Simulation summary

* U₃CeO₈ (310) surface (space group Cmmm): r²SCAN E_surf 1.0 J/m²
* infinite-layer SrFeO2 (space group P4/mmm), (101) surface: r²SCAN E_surf 0.9 J/m²
* BaAg2Sn2 (space group I4/mmm), (103) surface: r²SCAN+rVV10 E_surf 0.8 J/m²
* Al₄Mn₃ (001) surface (space group I4/mmm): r²SCAN E_surf 1.3 J/m²
* Cu3AsSeS3 (space group Cm), (010) surface: r²SCAN E_surf 0.3 J/m²
* Ti2Pt (space group Fd-3m), (311) surface: r²SCAN E_surf 2.3 J/m²
* Al₈Cu₄Th (310) surface (space group I4/mmm): r²SCAN E_surf 1.3 J/m²
* Y₄C₂F (110) surface (space group Imma): r²SCAN E_surf 1.0 J/m²
* Nb₂MgO₆ (011) surface (space group Pbcn): r²SCAN (remark: perhaps lowered by a distortion) E_surf 1.1 J/m²
* t-Te (101̄0) surface: r²SCAN+rVV10 E_surf 0.2 J/m²
* SnBeAsP (101̄) surface (space group Cc): r²SCAN E_surf 0.9 J/m²
* Ta₂AlO₆ (010) surface (space group Cmmm): r²SCAN E_surf 0.9 J/m²
* In₃ZrMg₂ (010) surface (space group Cmmm): r²SCAN E_surf 0.8 J/m²
* Al₂Ag₁₀Ca (001) surface (space group Fmmm): r²SCAN E_surf 1.0 J/m²
* Ba3ThS7 (space group Imm2), (100) surface: r²SCAN+rVV10 E_surf 0.6 J/m²
* Zr2Nb2C3 (space group C2/m), (101) surface: r²SCAN+rVV10 E_surf 2.4 J/m²